Computed values

Ta2VNbO10 in Amm2 | PBE (remark: doubtful) | conduction-band effective mass 1.24 m_e
tantalum pentoxide (Ta2O5) in Pmmn, no. 59 | PBEsol | first-shell O bond distance (max.) 2.195 Å
Ba2CdSnH8 in P4mm, no. 99, -3% biaxial strain in the (001) plane | PBE+D3(BJ) | out-of-plane strain ε⊥ for the (001) orientation 3.421 %
SnSiO4 in P-421m, no. 113, +0.75% biaxial strain in the (001) plane | HSE06@PBE | calculated direct band gap 3.530 eV
ZrPtS4 in P2/m, no. 10, +2.4% uniaxial strain along [010], other dimensions held | LDA | calculated band gap 0.44 eV
Hg2PCl in P3m1, no. 156 | LDA | density of electronic states g(E) within roughly 0.2 eV on either side of the Fermi level 0.153 states/eV per atom | Fermi velocity averaged over the Fermi surface 4.329 10⁵ m/s
Mn3NiAs in P4/mmm, no. 123 | PET-OMat-S (machine-learned potential) (remark: not the ground state) | softest optical mode frequency at q = 0 (negative if unstable) -146.5 cm-1
NdNi2GaAl2 in Cmcm, no. 63 | PBE | a 9.980 Å | cell length b 7.838 Å | c 5.130 Å